Calculated properties

At the PBE level, Cs2Hg in Fm-3m shows a volume per atom of 70.2 Å^3/atom.
According to r2SCAN, CsFe2(PO4)2 in Pmc21 (remark: the magnetic order is undecided) has a largest atomic magnetic moment of 3.55 Bohr magnetons, a magnetization of 0.00 T, a magnitude of the spin polarization at the Fermi level of 6 % and an E(lowest non-FM order) − E(FM) of -15 meV per magnetic atom.
According to PBE, Al3PtLa in #107 has a volume per atom of 20.6 Å^3/atom.
At the r2SCAN level, RuCrLa2O6 in #14 shows a largest atomic magnetic moment of 2.36 Bohr magnetons, a magnetization of 0.00 T and an E(lowest non-FM order) − E(FM) of -2 meV per magnetic atom.
At the r2SCAN level, Sn2MgYb2Li in #187 shows a calculated density of 6.91 g/cc, an energy relative to competing phases of 36 meV per atom, a cohesive energy (E_coh) of 2.92 eV atom⁻¹ and a density of states at the Fermi level of 1.42 per eV per atom.
According to r2SCAN+U, Fe5NiNa3F18 in #150 has a calculated density of 3.69 g/cc and an energy relative to competing phases of 9 meV per atom.
According to r2SCAN+U, CrRb3O4 in #4 (remark: the crystal is unstable) has an O2 release energy of 6.57 eV per molecule.
At the HSE06 level, LuOI in #129 shows a calculated Eg^dir of 4.58 eV.
At the r2SCAN level, CoBO3 in C2/c shows a volume per atom of 7.4 Å^3/atom.
According to r2SCAN, BeSr2TeO6 in #225 has a calculated density of 5.99 g/cc, an energy relative to competing phases of 151 meV per atom and a cohesive energy (E_coh) of 4.98 eV atom⁻¹.
According to r2SCAN+U, VFeO3 in #33 has a calculated density of 5.22 g/cc and an energy relative to competing phases of 85 meV per atom.
At the r2SCAN level, Ti3Li2O6 in #12 (element: Li) shows a mean potential for lithium intercalation of 1.65 V.